compound & system & theory & remark & stable charge state at the VBM of amorphous Al2O3 [e] & defect charge state with the Fermi level at the conduction band edge of amorphous Al2O3 [e] \\
\hline
O vacancy with added H and F near the interface of amorphous Al2O3 on amorphous SiO2 & 0.6 Å into the a-Al2O3 from interface 1 & r²SCAN & one site in one model; shallow levels aren't counted; includes a wider rearrangement of the stack & 2 & 0.00 \\